Computed values

compound; space group; case; theory; V/N [A^3/atom]
Ga3O3N; R-3m; -; r²SCAN+rVV10; 10.2
LaPtO3; P2_1/c; -; r2SCAN; 13.6
Mg16Nb31SbO96; P1; -; r2SCAN; 11.3
Zr3GaC; Cmcm; -; PBEsol; 17.3
Y24Al7OsO48; Cm; -; r2SCAN; 13.1
Mg2Rh3P; P4_132; spin polarization neglected; r2SCAN; 14.8
Co3Pt2Ga8; Cmmm; -; r2SCAN; 14.9
PrIrAl6; P4/mmm; -; r2SCAN; 19.1